Calculated properties

Compound  Space group  Case  Functional  Remark  E_f [eV]
HfC  I4/mmm  neutral Hf vacancy, in-plane strain: +0.5% biaxial, plane: (001), cell size: 32 atoms, μ_Hf at the Hf-rich limit  MACE-MPA-0 (machine-learned potential)  -  8.07
Ga2AlAs3  Cm  neutral As antisite on the Al site, pure-element reservoirs, 30-atom supercell  DFT (LDA)  doubtful: it includes the strain energy of another functional's geometry  2.21
CaCd2Sb2  P-3m1  neutral Cd vacancy, pure-element reservoirs, 30-atom supercell  PBE+D3(BJ)  doubtful: it includes the strain energy of another functional's geometry  1.15
TiMoAl4  Amm2  neutral Al vacancy (site 2 of 4), 36-atom supercell, -1% in-plane biaxial strain, (010)-oriented in the ordered crystal's frame, pure-element reservoirs  AM05  doubtful: it includes the strain energy of another functional's geometry  1.70
Si3C  P-4m2  neutral C antisite on the Si site (next to 2 C), in-plane strain: +1.2% biaxial, plane: (001), cell size: 32 atoms, μ_C at the C-rich limit  AM05  doubtful: it includes the strain energy of another functional's geometry  2.61
Ga5As4Sb  Cm  neutral Sb-on-As antisite (site 2 of 4), 30-atom cell, from the pure elements  PET-OMat-S+D3(BJ) (machine-learned potential)  -  0.50
B1 YN  -  neutral interstitial H atom, N-rich limit, 32-atom supercell  DFT-PBE  -  0.58
ZrSiS  P4/nmm  neutral Si vacancy, 24-atom cell, from the pure elements  DFT-PBEsol  -  2.19
ordered Mg0.375Zn0.625O  Amm2  neutral Zn vacancy (site 3 of 3), pure-element reservoirs, 32-atom supercell  DFT (LDA)  -  6.22
TiMoN2  P6_3/mmc  neutral Ti vacancy, pure-element reservoirs, 32-atom supercell  DFT-PBEsol  -  3.86
MgZn5O6  P3m1  neutral O vacancy (site 3 of 6), 36-atom cell, from the pure elements  revPBE  doubtful: it includes the strain energy of another functional's geometry  4.96
ThCr2Si2-type BaRu2As2  I4/mmm  neutral Ba interstitial, 25-atom cell, from the pure elements  PET-MAD-S 1.6 (machine-learned potential)  -  4.05
WO3  Pm-3m  neutral W vacancy, O-rich limit, 32-atom supercell  DFT-PBE  doubtful  9.72
Mg3ZnO4  C2/m  neutral Zn-on-Mg antisite (site 1 of 2), 32-atom cell, from the pure elements  PET-OMat-S+D3(BJ) (machine-learned potential)  -  2.99
Zr3C2  R-3c  neutral Zr vacancy, C-rich limit, 30-atom supercell  DFT-r2SCAN  -  3.78
Ti3CN2  P-3m1  neutral C antisite on the N site, pure-element reservoirs, 24-atom supercell  AM05  doubtful: it includes the strain energy of another functional's geometry  1.65